DFT results

| Formula | Space group | System | Theory | Result |
|---|---|---|---|---|
| Ba2SrScO6 | Fm-3m | at 4 GPa | r2SCAN meta-GGA | density of states within about 0.2 eV of the Fermi level 1.479 states/eV per atom |
| CuZn2Ge | P63/mmc | on the lattice of IrZn2Ge | rMS-RPBEl | density of states within about 0.2 eV of the Fermi level 0.313 states/eV per atom |
| Ti2Co3NiSi4 | C222 | - | WC | density of states within about 0.2 eV of the Fermi level 0.661 states/eV per atom |
| YMnFeGe2 | I-4m2 | +0.75% biaxial strain in the (001) plane | HSE06 hybrid DFT | density of states within about 0.2 eV of the Fermi level 0.391 states/eV per atom; spin polarisation near the Fermi level -25.00 %; largest spin moment on one atom 3.584 μB |
| Ta3W2Ru3 | Imm2 | - | r2SCAN meta-GGA | density of states within about 0.2 eV of the Fermi level 0.932 states/eV per atom |
| Pt4Cd3Al | I4/mmm | - | HSE12s | density of states within about 0.2 eV of the Fermi level 0.181 states/eV per atom |
| MgIn2SiSe6 | R-3 | - | vdW-DF-cx | density of states within about 0.2 eV of the Fermi level 0.083 states/eV per atom |
| W2HfS5Te | P3m1 | - | HSE06+D3(BJ) | density of states within about 0.2 eV of the Fermi level 0.118 states/eV per atom |
| FePd6Ni | P4/mmm | - | DFT (PBEsol) | density of states within about 0.2 eV of the Fermi level 1.287 states/eV per atom; spin polarisation near the Fermi level -47.81 %; largest spin moment on one atom 3.292 μB |
| TiSiGe | Amm2 | -1.5% biaxial strain in the (010) plane | HSE06 hybrid DFT | density of states within about 0.2 eV of the Fermi level 0.184 states/eV per atom |
| HfNb3CN2 | Imm2 | - | mBEEF | density of states within about 0.2 eV of the Fermi level 0.425 states/eV per atom |
| NiAs-type IrSn | P63/mmc | -1.5% biaxial strain in the (11-20) plane | BEEF-vdW | density of states within about 0.2 eV of the Fermi level 0.428 states/eV per atom; mean Fermi velocity 7.180 10⁵ m/s; energy relative to the unstrained cell 5.923 meV/atom; mean in-plane stress, positive in tension -3.010 GPa |